DFT results

MEAM (force field) run on wurtzite SiC, +2% (11-20) biaxial strain, out-of-plane dimension fixed finished: energy relative to the unstrained cell = 14.24 meV/atom, mean in-plane stress, positive in tension = 10.59 GPa
GGA-PBE run on orthorhombic Ba2In2O5, uniaxial [001] strain of +0.5% finished: energy relative to the unstrained cell = 0.123 meV/atom, uniaxial stress, positive in tension = 0.543 GPa
PET-OMAD-S (machine-learned potential) run on ZrSiC2 [P63mc], -3% biaxial strain in the (0001) plane, other dimensions held finished: energy relative to the unstrained cell = 28.03 meV/atom, mean in-plane stress, positive in tension = -12.03 GPa
PBEsol+D3 run on SrMgSe2 [R-3m, rhombohedral], biaxially strained by -1.5% in the (0001) plane finished: energy relative to the unstrained cell = 3.640 meV/atom, mean in-plane stress, positive in tension = -1.634 GPa
EAM (force field) run on Ti3MoAl8 [Imm2], -3% uniaxial strain along [100] finished: energy relative to the unstrained cell = 1.966 meV/atom, uniaxial stress, positive in tension = -1.265 GPa
GGA-PBE run on Ge3Si5 [Pm, monoclinic], uniaxial [100] strain of -1.6% finished: energy relative to the unstrained cell = 2.530 meV/atom, uniaxial stress, positive in tension = -2.358 GPa
r²SCAN run on HgZn3S3Te [Cm, monoclinic], uniaxial [001] strain of +1.5% finished: energy relative to the unstrained cell = 0.929 meV/atom, uniaxial stress, positive in tension = 0.860 GPa
PET-OMAD-S (machine-learned potential) run on SiGeO4 [Cmmm, orthorhombic], uniaxial [001] strain of +1.5% finished: energy relative to the unstrained cell = 2.847 meV/atom, uniaxial stress, positive in tension = 6.939 GPa
GGA-PBE run on Rb2Mg2SbBi [P4mm, tetragonal], uniaxial [001] strain of +2% finished: energy relative to the unstrained cell = 0.826 meV/atom, uniaxial stress, positive in tension = 0.370 GPa
r2SCAN+rVV10 run on AgInAsCl [P3m1, trigonal], +2% (0001) biaxial strain, out-of-plane dimension fixed finished: energy relative to the unstrained cell = 6.970 meV/atom, mean in-plane stress, positive in tension = 2.032 GPa
SevenNet-l3i5 (machine-learned potential) run on TiMo [Cmmm, orthorhombic], uniaxial [010] strain of +0.5% finished: energy relative to the unstrained cell = 0.166 meV/atom, uniaxial stress, positive in tension = 0.660 GPa
PET-MAD-S 1.6 (machine-learned potential) run on SnGeC2 [Cm], +0.5% biaxial strain in the (001) plane finished: energy relative to the unstrained cell = 0.891 meV/atom, mean in-plane stress, positive in tension = 1.999 GPa
MACE-MPA-0 (machine-learned potential) run on MnS [Cmc2_1, orthorhombic], [100], [010] shear strain component = +3% (remark: doubtful) finished: energy relative to the unstrained cell = 0.525 meV/atom, shear stress = 0.244 GPa
PBE+D3(BJ) run on ZrSnSe4 [P2/m], +1.5% biaxial strain in the (100) plane finished: energy relative to the unstrained cell = 3.502 meV/atom, mean in-plane stress, positive in tension = 1.458 GPa
LDA run on TiSnS4 [P-3m1, trigonal], +2.4% (0001) biaxial strain, out-of-plane dimension fixed finished: energy relative to the unstrained cell = 12.29 meV/atom, mean in-plane stress, positive in tension = 3.963 GPa
LDA run on In4GaAlAs6 [P3m1], +2.4% biaxial strain in the (0001) plane finished: energy relative to the unstrained cell = 11.29 meV/atom, mean in-plane stress, positive in tension = 2.856 GPa
GGA-PBEsol run on Zn5S3Te2 [R3m, rhombohedral], uniaxial [11-20] strain of -2% finished: energy relative to the unstrained cell = 2.716 meV/atom, uniaxial stress, positive in tension = -1.649 GPa
LDA run on B31 NiSi, biaxially strained by -1.6% in the (010) plane (remark: doubtful) finished: energy relative to the unstrained cell = 3.711 meV/atom
MACE-MPA-0 (machine-learned potential) run on In4AlP2Sb3 [Imm2, orthorhombic], biaxially strained by +1% in the (001) plane finished: energy relative to the unstrained cell = 1.058 meV/atom, mean in-plane stress, positive in tension = 0.553 GPa
PET-MAD-S 1.6 (machine-learned potential) run on Sn5Ge2Si3 [R3m, rhombohedral], uniaxial [0001] strain of +1.5% finished: energy relative to the unstrained cell = 1.898 meV/atom, uniaxial stress, positive in tension = 1.378 GPa
PET-OMat-S+D3(BJ) (machine-learned potential) run on ZrMo2O8 [P-3m1, trigonal], biaxially strained by +0.75% in the (0001) plane finished: energy relative to the unstrained cell = 0.201 meV/atom, mean in-plane stress, positive in tension = 0.560 GPa
BLYP run on B2NP [P3m1, trigonal], uniaxial [1-100] strain of -1% finished: energy relative to the unstrained cell = 1.143 meV/atom, uniaxial stress, positive in tension = -3.904 GPa
MACE-MPA-0 (machine-learned potential) run on GeSi7 [P-43m, cubic], under uniaxial strain of +2% in the [111] direction, other dimensions fixed finished: energy relative to the unstrained cell = 4.085 meV/atom, uniaxial stress, positive in tension = 3.135 GPa
GGA-PBE run on Mn6InGaC2 [P4/mmm, tetragonal], biaxially strained by -3% in the (001) plane (remark: doubtful) finished: energy relative to the unstrained cell = 34.19 meV/atom
PBE+U run on BaSrHfTiO6 [Pmmm, orthorhombic], uniaxial [001] strain of -3% finished: energy relative to the unstrained cell = 10.48 meV/atom, uniaxial stress, positive in tension = -8.285 GPa
PET-OMat-S (machine-learned potential) run on Fe6Co [C2/m], +0.8% biaxial strain in the (001) plane finished: energy relative to the unstrained cell = 1.431 meV/atom, mean in-plane stress, positive in tension = 2.473 GPa
MACE-MPA-0+D3(BJ) (machine-learned potential) run on YSc6N7 [C2/m], -2% biaxial strain in the (010) plane finished: energy relative to the unstrained cell = 14.10 meV/atom, mean in-plane stress, positive in tension = -10.04 GPa
PET-OMat-S (machine-learned potential) run on InGa4AsSb4 [R3m, rhombohedral], +2% (0001) biaxial strain, out-of-plane dimension fixed finished: energy relative to the unstrained cell = 7.654 meV/atom, mean in-plane stress, positive in tension = 1.929 GPa
SevenNet-l3i5+D3(BJ) (machine-learned potential) run on K4SbTaO6 [P3, trigonal], under uniaxial strain of -4.5% in the [0001] direction, other dimensions fixed finished: energy relative to the unstrained cell = 14.67 meV/atom, uniaxial stress, positive in tension = -6.526 GPa
MACE-MPA-0 (machine-learned potential) run on Hf2ZrTiO8 [Pm, monoclinic], biaxially strained by -1.5% in the (001) plane finished: energy relative to the unstrained cell = 2.560 meV/atom, mean in-plane stress, positive in tension = -2.425 GPa
GGA-PBEsol run on wurtzite InN [P6_3mc, hexagonal], biaxially strained by +2% in the (0001) plane finished: energy relative to the unstrained cell = 9.003 meV/atom, mean in-plane stress, positive in tension = 4.686 GPa
SevenNet-l3i5 (machine-learned potential) run on Ge5Sn [P2/m, monoclinic], biaxially strained by -1.2% in the (001) plane finished: energy relative to the unstrained cell = 2.052 meV/atom, mean in-plane stress, positive in tension = -1.097 GPa